crystal & case & method & remark & result \\
\hline
2×1-reconstructed Si(001) with unrebonded SB steps, otherwise H-terminated & reaction SiHCl3(g) → SiHCl2* + Cl* (dissociative adsorption) at two neighbouring atoms of a step's edge (bare Si and bare Si), slab model with a 4.73 nm² lateral cell & r2SCAN+rVV10 & - & zero-point energy correction to the activation energy from the adsorbed state -0.02 eV; zero-point energy correction to the transition-state energy relative to the separated reactants -0.01 eV; ΔZPE_ads before reaction 0.01 eV; zero-point energy correction to the reaction energy from the separated reactants to the product 0.03 eV \\
α-cristobalite SiO2(101) with 4.9 single silanols per nm² & etch step (*O)2SiF2 + CHF3(g) → (*O)SiF3 + *OCHF2 (CHF3 breaking the Si-O back bond; once the site has reacted with 1 HF), 1.63 nm² cell & r2SCAN+rVV10 & - & ZPE correction to the activation energy from the adsorbed state -0.05 eV; ZPE correction to the transition-state energy relative to the separated reactants -0.03 eV; ZPE correction to E_ads (before reaction) 0.02 eV; ZPE correction to the reaction energy (separated reactants → product) 0.05 eV \\
Si₀.₅Ge₀.₅(100)-(2×1) with its dimer atoms each bearing one H & etch step (*Ge)2(*GeH)SiH + Cl2(g) → (*Ge)2SiHCl + *GeHCl (Cl2 breaking the Si-Ge dimer bond), 1.22 nm² cell, Si site starting with one 1.49 Å bond to H and 2.38, 2.39 and 2.44 Å bonds to Ge & r2SCAN+rVV10 & one random arrangement of the alloy & zero-point correction to the activation barrier from the adsorbed state 0.00 eV; zero-point energy correction to the transition-state energy, relative to the separated reactants 0.00 eV; zero-point energy correction to the pre-reaction adsorption energy 0.01 eV; zero-point energy correction to the reaction energy, from separated reactants to product 0.05 eV \\